formula, space group, system, method, ionization potential (IP) [eV]
SrMg2P2O8, P-3, "(10-11) surface, 11.8 Å film", r2SCAN+rVV10, 6.7
MgNiO3, "Pnma, no. 62", "(100) surface plane, 7.7-Å-thick slab", r2SCAN, 6.4
SrAu2SnS4, "I222, no. 23", "(100) surface plane, 6.5-Å-thick slab", PBEsol, 5.8
Ag2ZnSiO4, "I-4, no. 82", "(100) surface plane, 12.4-Å-thick slab", PBEsol, 6.3